Simulation summary

wurtzite-structure GaN with 16.7% of its cation sites occupied by Sc, (0001) film, equibiaxial strain -2%, one SQS realization, cell contents Ga<sub>40</sub>Sc<sub>8</sub>N<sub>48</sub>
functional: r²SCAN+rVV10
effective coordination of Ga atoms: 4.0
mean bond length around Ga: 1.934 Å
effective coordination of Sc atoms: 4.0
mean bond length around Sc: 2.051 Å
effective coordination of N atoms: 3.9
mean bond length around N: 1.949 Å

wurtzite GaN co-doped with Mg (8.33% of cation sites) and Si (8.33% of cation sites), zero stress, one Ga<sub>40</sub>Mg<sub>4</sub>Si<sub>4</sub>N<sub>48</sub> special quasirandom structure (SQS)
functional: r²SCAN+rVV10
effective coordination of Ga atoms: 3.9
mean bond length around Ga: 1.940 Å
effective coordination of Mg atoms: 4.0
mean bond length around Mg: 2.028 Å
effective coordination of Si atoms: 3.9
mean bond length around Si: 1.784 Å

wurtzite-structure Ga<sub>0.75</sub>Sc<sub>0.25</sub>N with 2.08% of its cation sites occupied by B, zero stress, one Ga<sub>35</sub>Sc<sub>12</sub>BN<sub>48</sub> special quasirandom structure (SQS)
functional: r²SCAN+rVV10
effective coordination of Ga atoms: 4.0
mean bond length around Ga: 1.954 Å
effective coordination of Sc atoms: 4.0
mean bond length around Sc: 2.075 Å
effective coordination of B atoms: 3.9
mean bond length around B: 1.655 Å

cation-deficient rocksalt GaN with 6.25% Ge and 2.08% compensating vacancies on the cation sublattice, zero stress, one Ga<sub>44</sub>Ge<sub>3</sub>N<sub>48</sub> special quasirandom structure (SQS)
functional: r²SCAN+rVV10
effective coordination of Ga atoms: 5.9
mean bond length around Ga: 2.102 Å
effective coordination of Ge atoms: 5.9
mean bond length around Ge: 2.023 Å
effective coordination of N atoms: 5.8
mean bond length around N: 2.096 Å

GaN in the sodium chloride structure with Mg occupying 4.17% of the cation positions and O occupying 4.17% of the anion positions, zero stress, one Ga<sub>46</sub>Mg<sub>2</sub>N<sub>46</sub>O<sub>2</sub> special quasirandom structure (SQS)
functional: r²SCAN+rVV10
effective coordination of Ga atoms: 6.0
mean bond length around Ga: 2.103 Å
effective coordination of Mg atoms: 6.0
mean bond length around Mg: 2.160 Å
effective coordination of O atoms: 6.0
mean bond length around O: 2.157 Å

wurtzite-structure GaN with 16.7% of its cation sites occupied by B, (0001) film, equibiaxial strain +1%, one SQS realization, cell contents Ga<sub>40</sub>B<sub>8</sub>N<sub>48</sub>
functional: r²SCAN+rVV10
effective coordination of Ga atoms: 4.0
mean bond length around Ga: 1.942 Å
effective coordination of B atoms: 3.8
mean bond length around B: 1.642 Å
effective coordination of N atoms: 3.4
mean bond length around N: 1.844 Å

wurtzite GaN with Zn on 12.5% of the cation sites and Sn on 12.5% of the cation sites, stress-free, one quasi-random Ga36Zn6Sn6N48 cell
functional: r²SCAN+rVV10
effective coordination of Ga atoms: 3.9
mean bond length around Ga: 1.949 Å
effective coordination of Sn atoms: 4.0
mean bond length around Sn: 2.051 Å
effective coordination of Zn atoms: 4.0
mean bond length around Zn: 2.026 Å

wurtzite GaN with Sc on 20.8% of the cation sites, stress-free, one quasi-random Ga38Sc10N48 cell
functional: r²SCAN+rVV10
effective coordination of Ga atoms: 4.0
mean bond length around Ga: 1.953 Å
effective coordination of Sc atoms: 4.0
mean bond length around Sc: 2.073 Å
effective coordination of N atoms: 3.9
mean bond length around N: 1.972 Å

Ga,Ta co-doped antipolar orthorhombic Pbca Hf<sub>0.5</sub>Zr<sub>0.5</sub>O<sub>2</sub> with 12.5% Ga and 12.5% Ta on the cation sites, zero stress, one Hf<sub>12</sub>Zr<sub>12</sub>Ga<sub>4</sub>Ta<sub>4</sub>O<sub>64</sub> special quasirandom structure (SQS)
functional: r²SCAN+rVV10
effective coordination of Ga atoms: 5.7
mean bond length around Ga: 2.041 Å
effective coordination of Hf atoms: 6.8
mean bond length around Hf: 2.130 Å
effective coordination of Zr atoms: 6.8
mean bond length around Zr: 2.139 Å

layered hexagonal (held flat) Ga0.75Sc0.25N with compensating vacancies on 4.17% of the cation sites and compensating vacancies on 4.17% of the N sites, zero stress, one Ga<sub>34</sub>Sc<sub>12</sub>N<sub>46</sub> special quasirandom structure (SQS)
functional: r²SCAN+rVV10
effective coordination of Ga atoms: 3.9
mean bond length around Ga: 1.974 Å
effective coordination of Sc atoms: 4.2
mean bond length around Sc: 2.128 Å
effective coordination of N atoms: 3.9
mean bond length around N: 2.007 Å

wurtzite GaN co-doped with Zn (8.33% of cation sites) and Si (8.33% of cation sites), (0001) film, equibiaxial strain -2%, one SQS realization, cell contents Ga<sub>40</sub>Zn<sub>4</sub>Si<sub>4</sub>N<sub>48</sub>
functional: r²SCAN+rVV10
effective coordination of Ga atoms: 3.9
mean bond length around Ga: 1.919 Å
effective coordination of Zn atoms: 4.0
mean bond length around Zn: 1.987 Å
effective coordination of Si atoms: 4.0
mean bond length around Si: 1.767 Å

wurtzite GaN with Mg on 4.17% of the cation sites and Zr on 4.17% of the cation sites, stress-free, one quasi-random Ga44Mg2Zr2N48 cell
functional: r²SCAN+rVV10
effective coordination of Ga atoms: 4.0
mean bond length around Ga: 1.947 Å
effective coordination of Mg atoms: 4.0
mean bond length around Mg: 2.045 Å
effective coordination of Zr atoms: 4.0
mean bond length around Zr: 2.056 Å

wurtzite-structure GaN with 33.3% of its cation sites occupied by La, (0001) film, equibiaxial strain 0%, one SQS realization, cell contents Ga<sub>32</sub>La<sub>16</sub>N<sub>48</sub>
functional: r²SCAN+rVV10
effective coordination of Ga atoms: 3.9
mean bond length around Ga: 1.981 Å
effective coordination of La atoms: 4.0
mean bond length around La: 2.376 Å
effective coordination of N atoms: 3.2
mean bond length around N: 2.018 Å

(Mg, Zr) co-doped layered hexagonal GaN with 8.33% Mg and 8.33% Zr on the cation sites, layers held flat, zero stress, one Ga<sub>40</sub>Mg<sub>4</sub>Zr<sub>4</sub>N<sub>48</sub> special quasirandom structure (SQS)
functional: r²SCAN+rVV10
effective coordination of Ga atoms: 3.7
mean bond length around Ga: 1.957 Å
effective coordination of Mg atoms: 4.3
mean bond length around Mg: 2.095 Å
effective coordination of Zr atoms: 4.4
mean bond length around Zr: 2.091 Å

sphalerite-type GaN with 8.33% Mg occupancy of the cation sites and 8.33% O occupancy of the anion sites, zero stress, one Ga<sub>44</sub>Mg<sub>4</sub>N<sub>44</sub>O<sub>4</sub> special quasirandom structure (SQS)
functional: r²SCAN+rVV10
effective coordination of Ga atoms: 4.0
mean bond length around Ga: 1.942 Å
effective coordination of Mg atoms: 4.0
mean bond length around Mg: 2.020 Å
effective coordination of O atoms: 4.0
mean bond length around O: 1.991 Å

layered hexagonal phase of GaN with a lutetium cation fraction of 8.33%, constrained to stay flat, on a wurtzite-phase (0001) template at +3% epitaxial strain, single quasirandom Ga<sub>44</sub>Lu<sub>4</sub>N<sub>48</sub> supercell
functional: r²SCAN+rVV10
effective coordination of Ga atoms: 3.4
mean bond length around Ga: 1.920 Å
effective coordination of Lu atoms: 4.5
mean bond length around Lu: 2.168 Å
effective coordination of N atoms: 3.3
mean bond length around N: 1.930 Å